Calculated properties

Calculations on the reaction NMe2* → MeN=CH2* + H* (ligand's decomposition on a metal; following HNMe2 → NMe2* + H) on Pt(111) clean surface (lateral cell area of 1.07 nm²) with r2SCAN+rVV10 (remark: its electronic state is in doubt) yield a ZPE correction to E_a of -0.13 eV and a ΔZPE of reaction of -0.06 eV.
Calculations on the reaction Zr(CH3CH(CH2)CH3)CpCl2* → Zr(CH3C(CH2)CH3)CpCl2* + H* on Al-terminated D023-ZrAl3(110) with harmonic transition-state theory on r2SCAN+rVV10//rev-vdW-DF2 (remark: the same calculation in rev-vdW-DF2 missed its lab check on barriers; a bond is so stretched that an adsorbate may be little more than its pieces; the barrier may be too low, as DFT didn't follow the whole path) yield a log₁₀(k_−1/s⁻¹), reverse step, per site with θ = 1 for each reacting adsorbate, T = 300 °C of 10.1.
With r2SCAN meta-GGA, we obtain for Zn2SnO4 (P4122) with 6.25% of the Zn sites occupied by Hf (1.5×10²¹ cm⁻³) (periodic neutral impurity centers of point group 2, first coordination shell of 6 O, pristine r2SCAN lattice vectors, non-SOC calculation) (remark: the same calculation in HSE06 missed its lab check; another form is close in energy, and other methods may prefer it) a Fermi level relative to the valence band maximum of 3.845 eV, an optical band gap widening of 1.839 eV, an optical (conductivity) effective mass of electrons of 0.635 mₑ and an unscreened Drude plasma energy of 2.59 eV.
Calculations on a defect pair of a sulfur substitutional and a hydrogen interstitial in Si (q = 0, S = 1/2, approximately C_3v symmetry) with HSE06 hybrid DFT (remark: the cell is far too small for this state) yield a total spin population on the H atoms of 0.00 electrons, a total spin population on the S atoms of 0.04 electrons and a total spin population on the Si atoms of 0.95 electrons.